* Ba2Zn2SiPb (space group P-6m2): TM volume 29.0 Å³/atom
* Cs2AsOF5 (space group I4mm): r²SCAN density 4.075 g/cm³, mean distance to the nearest neighbour 2.079 Å, lattice constant a 6.246 Å, lattice constant c 9.436 Å, mean distance from the As site to its first shell of neighbours 1.657 Å
* TcPd2PtO6 (space group Cmmm): GGA-PBEsol volume 11.1 Å³/atom
* Ba2CuAu (space group R3m): r²SCAN phonon-limited resistivity at 300 K 34.2 μΩ cm